Simulation summary

rev-vdW-DF2 gives monoclinic SbMnSe3 in #12 a mean Sb-site bond distance (CN = 5) of 2.946 Å.

PET-OMat-S (machine-learned potential) predicts that orthorhombic ZnEuSiSe4 in #40 (+0.5% biaxial strain in the (010) plane) has a V/N of 27 Å³/atom.